## LaSi2NbO8 (I-4m2), (100) surface, 3.4 Å film
DFT-PBEsol results
surface energy per unit area: 0.81 J m-2

## (100) orthorhombic CSi₂ surface (Imm2, No. 44), 4.8 Å thick
non-SCC DFTB (tight binding) results
surface energy per unit area: 1.70 J m-2

## Bi4Te3Se3 (R-3m)
PBE+D3(BJ) results
polycrystalline shear modulus in the Voigt-Reuss-Hill approximation: 23.30 GPa
E_Hill: 58.30 GPa
elastic stiffness constant C11: 81.01 GPa
elastic stiffness constant C12: 21.98 GPa
elastic stiffness constant C13: 27.08 GPa
elastic stiffness constant C33: 46.65 GPa

## Ta2O5 (Cmmm), neutral O vacancy (site 1 of 3), 28-atom cell, Ta-rich
DFT (r2SCAN) results
E_f: 1.94 eV

## (010) monoclinic TiIrSi₂ surface (P2₁/m, No. 11), 6.0 Å thick
DFT-PBEsol results
surface energy per unit area: 1.64 J m-2

## monoclinic tantalum diarsenide (C2/m, No. 12)
DFT-PBEsol results
min. internuclear distance: 2.442 Å

## (100) orthorhombic MgInAl₂Si₂ surface (Pmn2₁, No. 31), 4.0 Å thick
DFT (LDA) results
N(E) within ~0.2 eV of EF: 0.502 states/eV per atom

## Sc4InN5 (I4/mmm), (110) surface, 9.0 Å film
WC results
electron affinity χ: 2.82 eV